DFT results

formula & symmetry & system & theory & result \\
\hline
spinel CdIn2O4 & Fd-3m & on the lattice of ZnIn2O4 & DFT (PBE) & avg. NN distance r$_{NN}$ 2.153 Å; average distance from the Cd site to its 4 nearest neighbors 2.150 Å \\
CaSi$_{2}$ (calcium silicide) & P6/mmm & using the BaSi$_{2}$ cell parameters & DFT (PBEsol) & avg. NN distance r$_{NN}$ 2.728 Å; average distance from the Ca site to its 12 nearest neighbors 3.449 Å \\
ordered Sn$_{0.2}$Ge$_{0.8}$Se$_{0.2}$Te$_{0.8}$ & Cm & (100) biaxial strain, ε$_{∥}$ = -3%, ε$_{⊥}$ = 0 & r²SCAN+rVV10 & avg. NN distance r$_{NN}$ 2.784 Å; shortest Ge–neighbor distance in the first coordination shell 2.783 Å; longest Ge–neighbour distance in the first coordination sphere 3.044 Å \\
ordered Mg$_{0.625}$Hg$_{0.375}$ & P6$_{3}$/mcm & under +3% shear between [1$\bar{1}$00] and [11$\bar{2}$0] & DFT (PBE) & avg. NN distance r$_{NN}$ 2.855 Å; shortest Mg–neighbor distance in the first coordination shell 2.812 Å; longest Mg–neighbour distance in the first coordination sphere 3.785 Å \\
stannite Cu$_{2}$HgSnSe$_{4}$ & - & under +0.75% shear between [001] and [110] & DFT (PBE) & avg. NN distance r$_{NN}$ 2.501 Å; shortest Hg–neighbor distance in the first coordination shell 2.721 Å; longest Hg–neighbour distance in the first coordination sphere 2.721 Å \\
Li2TaNbO6 & R-3 & +2% uniaxial strain along [11-20], other dimensions held & DFT (PBEsol) & avg. NN distance r$_{NN}$ 1.990 Å; shortest Ta–neighbor distance in the first coordination shell 1.983 Å; longest Ta–neighbour distance in the first coordination sphere 1.995 Å \\
Ga$_{3}$Te$_{2}$Se & - & two-dimensional crystal, biaxial strain ε$_{∥}$ = +4.5% & DFT (PBE) & avg. NN distance r$_{NN}$ 2.576 Å; vertical height h between the lowest and highest atoms 5.099 Å; shortest Se–neighbor distance in the first coordination shell 2.509 Å; longest Se–neighbour distance in the first coordination sphere 2.611 Å \\
Ni4GePt & P-6m2 & on the lattice of Ni4GeSi & r2SCAN meta-GGA & avg. NN distance r$_{NN}$ 2.325 Å; average distance from the Pt site to its 11 nearest neighbors 2.489 Å \\
Ga$_{4}$Bi$_{3}$P (gallium bismuth phosphide) & P$\bar{4}$3m & using the Ga$_{4}$Sb$_{3}$P cell parameters & DFT (PBE) & avg. NN distance r$_{NN}$ 2.516 Å; average distance from the Bi site to its 4 nearest neighbors 2.689 Å \\
K2Sn2AsSb & P3m1 & +2% uniaxial strain along [1-100], other dimensions held & DFT (PBE) & avg. NN distance r$_{NN}$ 3.072 Å; shortest Sn–neighbor distance in the first coordination shell 2.820 Å; longest Sn–neighbour distance in the first coordination sphere 2.929 Å \\
TaSe$_{2}$ (tantalum selenide) & - & two-dimensional crystal, biaxial strain ε$_{∥}$ = +1.2% & DFT (PBE) & avg. NN distance r$_{NN}$ 2.624 Å; vertical height h between the lowest and highest atoms 3.329 Å; shortest Se–neighbor distance in the first coordination shell 2.624 Å; longest Se–neighbour distance in the first coordination sphere 2.624 Å \\
KLaRu2O6 & P4/mmm & +6.75% shear strain between [100] and [001] & DFT (PBE) & avg. NN distance r$_{NN}$ 2.109 Å; shortest Ru–neighbor distance in the first coordination shell 1.883 Å; longest Ru–neighbour distance in the first coordination sphere 2.042 Å \\